Calculations on ordered LiIn0.25Ga0.75Se2 in R3m, #160 with optB88-vdW (remark: doubtful: it includes the strain energy of another functional's geometry) yield a ΔH_mix relative to LiInSe2 (R3m) and LiGaSe2 (R3m) of 1.081 meV atom⁻¹. Calculations on Li2InGaSe4 in Pm with optB88-vdW (remark: doubtful: it includes the strain energy of another functional's geometry) yield a ΔH_mix relative to LiInSe2 (R3m) and LiGaSe2 (R3m) of 1.306 meV atom⁻¹.